We ran a mean-field microkinetic model on rev-vdW-DF2 (worse than guessing on published processes) on a Pt(111) substrate under thermal ALD cycles of CpPtMe3 followed by CH3CH2OH (doses: 10 Pa for 2 s then 100 Pa for 10 s, with 5 s purges) (remark: this model missed its lab check; the precursor already loosens a ligand as it lands; the model has no sink for the precursor's carbon, so any that stays limits growth; no growth of Pt, with solid C favoured; that may be false, as this functional puts deposition too far uphill) and found that its net Pt GPC at 100 °C is 0.00 atoms/nm², its net Pt GPC at 200 °C is 0.00 atoms/nm², its net Pt GPC at 300 °C is 0.00 atoms/nm² and its net Pt GPC at 400 °C is 0.00 atoms/nm².